DFT results

| formula | space group | theory | remark | bulk elastic modulus [GPa] |
|---|---|---|---|---|
| V4AuAlC2 (vanadium gold aluminum carbide) | P-6m2 | MACE-MPA-0 (machine-learned potential) | - | 180 |
| CaRu2BPb2 | P4/mmm | PBEsol | - | 104 |
| ZrRuIr2 | P4/mmm | r2SCAN | - | 274 |
| TiCu4Al3 | P4/mmm | PET-OMat-S (machine-learned potential) | doubtful: it relaxed to a cell whose proportions differ from the given one's by over 8% | 122 |
| NbNiGe (niobium nickel germanide) | P4/nmm | MACE-MPA-0 (machine-learned potential) | - | 180 |
| CuSiP2 | Ima2 | MACE-MPA-0 (machine-learned potential) | - | 90 |
| CrNi12Sn3 intermetallic | P4/mmm | SevenNet-l3i5 (machine-learned potential) | - | 178 |
| VRuCoCd | P4mm | PBEsol | - | 188 |
| SrPdCuAsSb | P4/nmm | PBEsol | - | 85 |
| ScVSb (scandium vanadium antimonide) | I4/mmm | r2SCAN | - | 109 |
| Ca2HgO3 (calcium mercury oxide) | Immm | LDA | - | 129 |
| LaAuAl intermetallic | C2/m | MACE-MPA-0 (machine-learned potential) | - | 43 |
| Ti3Ag3Au | Amm2 | MACE-MPA-0 (machine-learned potential) | - | 119 |
| CoZrNi2Si4 (cobalt zirconium nickel silicide) | Pmm2 | PET-OMat-S (machine-learned potential) | doubtful: it relaxed to a cell whose proportions differ from the given one's by over 8% | 155 |
| KCdBiBr6 (potassium cadmium bismuth bromide) | P312 | HSE06 | - | 12 |
| Cd4MgS5 (cadmium magnesium sulfide) | I-4m2 | PET-MAD-S 1.6+D3(BJ) (machine-learned potential) | - | 62 |
| FeNbF6 | Fm-3m | PET-OMat-S (machine-learned potential) | - | 72 |
| VMoPt8 intermetallic | P4/m | r2SCAN | - | 277 |
| Zr2CuAs2 (zirconium copper arsenide) | P6_3/mmc | r2SCAN | - | 132 |
| MgLa2Cu3Al4 intermetallic | P-4m2 | PET-OMAD-S (machine-learned potential) | doubtful: it relaxed to a cell whose proportions differ from the given one's by over 8% | 72 |
| IrCu4Al5 intermetallic | C2/m | PBEsol | - | 139 |
| CsGaCl3 (cesium gallium chloride) | Pm-3m | MACE-MPA-0 (machine-learned potential) | - | 32 |
| Ba4Zr3O10 | I4/mmm | rigid-ion Morse (force field) | - | 142 |
| Rb2K2HgP2 (rubidium potassium mercury phosphide) | R-3m | PET-OMat-S (machine-learned potential) | - | 15 |